First-principles data

CaGe2O5 (Pbam), La on Ca's site
functional: r²SCAN with HSE06 band edges
donor level (+/0) above Ev: 4.83 eV
donor level (+/0) below Ec: 0.04 eV

Pb₆B₁₀O₂₁ (P1̄), B vacancy
functional: hybrid DFT (HSE06)
remark: further charges may be stable
donor level (+/0) above Ev: 1.38 eV
donor level (+/0) below Ec: 2.98 eV
acceptor level (0/-) above Ev: 1.60 eV
acceptor level (0/-) below Ec: 2.76 eV
transition level (-/3-) above Ev: 1.71 eV
transition level (-/3-) below Ec: 2.65 eV

rhombohedral Sb₂Se₃, Sb diffusion via vacancies, ion charge: 3, path: the easiest
functional: HSE06 on a learned potential's paths
migration barrier: 0.65 eV

Ga₂SnTe(1 1 0) slab (I4̄2d), Ga₂SnTe termination above Ga₂SnTe
functional: r²SCAN+rVV10
out-of-plane displacement of outer tin atoms (positive away from the slab centre): 0.53 Å
out-of-plane displacement of outer tellurium atoms (positive away from the slab centre): 0.05 Å